At the DFT (r2SCAN) level, cubic calcium zirconate (Pm-3m) (at 1.5 GPa) (remark: doubtful) shows a reciprocal of the direction-averaged inverse hole effective mass of 1.282 mₑ.